{"formula": "CSi", "sg": "P6_3mc, #186", "case": "H_i at the (0001) single Shockley SF (4,2), 6H polytype, Zhdanov symbol read towards the Si-terminated face, charge state q = +1", "xc": "HSE06 on r2SCAN geometries", "remark": "not checked against measurements", "guest–fault segregation energy from the favourable side of the polar fault, lowest site near its centre, negative if bound [eV]": 0.000}
{"formula": "Rh in place of one Co atom 3.0 Å below the Co/Si-terminated CoSi(100) surface", "xc": "BEEF-vdW on rescaled rev-vdW-DF2 geometries", "remark": "the same calculation in rev-vdW-DF2 missed its lab check on pure metals", "impurity segregation energy, E(this site) − E(same site type 4.3 Å deep) [eV]": -0.07}